compound & symmetry & case & functional & result \\
\hline
SnSi$_2$ & Imma & (001) biaxial strain, ε = -0.75% & MACE-MPA-0 (machine-learned potential) & strain-induced change in total energy 0.697 meV atom⁻¹; half-trace of the in-plane stress tensor (compression negative) -0.604 GPa \\
alpha-Li$_2$O & - & shear strain of +4.5% between the [001] and [110] directions & PBEsol & strain-induced change in total energy 2.964 meV atom⁻¹; σ$_{shear}$ 2.631 GPa \\
α-Mg$_3$Sb$_2$ & - & uniaxially strained by +1.5% along [0001], zero transverse strain & r2SCAN & strain-induced change in total energy 1.546 meV atom⁻¹; uniaxial stress σ (positive in tension) 1.258 GPa \\
Ba$_2$SrCaS$_4$ & P2/m & ε_[100] = +1.5%, uniaxial & r2SCAN & strain-induced change in total energy 1.343 meV atom⁻¹; uniaxial stress σ (positive in tension) 0.991 GPa \\
SrCaO$_4$ & C2 & (001) biaxial strain, ε = -1.5% & r2SCAN & strain-induced change in total energy 3.312 meV atom⁻¹; half-trace of the in-plane stress tensor (compression negative) -2.366 GPa \\
GeSiO$_4$ & Cmmm & (001) biaxial strain, ε = +1% & r2SCAN & strain-induced change in total energy 2.195 meV atom⁻¹; half-trace of the in-plane stress tensor (compression negative) 4.600 GPa \\
Zn$_2$STe & P3m1 & (11$\bar{2}$0) biaxial strain, ε = +1.2% & PET-OMat-S (machine-learned potential) & strain-induced change in total energy 2.093 meV atom⁻¹; half-trace of the in-plane stress tensor (compression negative) 1.137 GPa \\
HfSb$_2$ & P4/nmm & shear strain of +4.5% between the [110] and [001] directions & PET-OMAD-S (machine-learned potential) & strain-induced change in total energy 6.604 meV atom⁻¹; σ$_{shear}$ 1.964 GPa \\
Cu$_3$AsS$_4$ & P$\bar{4}$3m & ε_[110] = -2%, uniaxial & PET-OMat-S (machine-learned potential) & strain-induced change in total energy 1.991 meV atom⁻¹; uniaxial stress σ (positive in tension) -1.636 GPa \\
W & Pm-3n & -0.5% uniaxial strain along [110] & MACE-MPA-0 (machine-learned potential) & strain-induced change in total energy 0.221 meV atom⁻¹; uniaxial stress σ (positive in tension) -0.878 GPa \\
Ba2GaNbO6 & Fm-3m & +3% biaxial strain in the (111) plane & CHGNet 0.3.0 (machine-learned potential) & strain-induced change in total energy 19.03 meV atom⁻¹; half-trace of the in-plane stress tensor (compression negative) 7.176 GPa \\
K3Na6As2P & Immm & -3% biaxial strain in the (010) plane & PBEsol & strain-induced change in total energy 5.973 meV atom⁻¹; half-trace of the in-plane stress tensor (compression negative) -1.378 GPa \\